According to r2SCAN+rVV10, Sr3Sc2O6 (I4/mmm) (+2.4% biaxial strain in the (001) plane) has a strain energy per atom of 12.73 meV atom⁻¹ and an average in-plane normal stress (+ tensile, − compressive) of 5.534 GPa.
At the PBEsol level, BaCaNi (P2_1/m, No. 11) (+2% uniaxial strain along [100]) shows a strain energy per atom of 0.752 meV atom⁻¹ and an axial stress under uniaxial loading (tensile positive) of 0.346 GPa.
At the LDA level, Ge7Si (Cm, No. 8) (+6.75% shear strain between [100] and [010]) shows a strain energy per atom of 13.40 meV atom⁻¹ and a σ_shear of 2.869 GPa.
According to PBEsol, anhydrite II (CaSO4) (-1.6% uniaxial strain along [100]) has a strain energy per atom of 1.253 meV atom⁻¹ and an axial stress under uniaxial loading (tensile positive) of -2.034 GPa.